HSE12s gives Pd2Co in C2/m (antiferromagnetic order between adjacent (010) planes) a calculated band gap of 0.00 eV. DFT-PBEsol gives Os4Pt5 in I4/mmm an elastic constant C33 of 536.6 GPa, an elastic constant C44 of 190.2 GPa, a ν_H of 0.291, a longitudinal wave velocity of the polycrystalline aggregate of 5.002 km s⁻¹, a speed of sound (shear waves, polycrystal) of 2.716 km s⁻¹ and a Debye temperature from elastic constants of 369.6 K. r²SCAN+rVV10 predicts that AlGa5N5As in P3m1 has a N(E) within ~0.4 eV of E_F of 0.080 states/eV per atom. DFT-r2SCAN gives MoY3Se6 in R-3 (remark: doubtful: a missing or small moment may come from starting with too little spin, or none) a net magnetization of 0.00 Bohr magnetons per atom. DFT-r2SCAN predicts that V6AlSn in P-3 has a mass density of 6.504 g/cm^3, a ⟨d_NN⟩ of 2.475 angstrom, a lattice parameter a of 6.860 angstrom and a lattice constant c of 8.483 angstrom. SevenNet-l3i5 (machine-learned potential) predicts that ZnGeH6 in R-3 has an E_f of 0.25 eV per atom. SCAN gives InFeMn6O2 in Fm-3m (ε_biax = -3.6% in the (001) plane) a N(E) within ~0.2 eV of E_F of 0.492 states/eV per atom, a degree of spin polarisation around E_F of -39.89 % and a largest single-site spin moment (m_max) of 3.687 μB. MACE-MPA-0 (machine-learned potential) predicts that ZnHg2Mg3Te6 in Cm has an E_f of -0.58 eV per atom.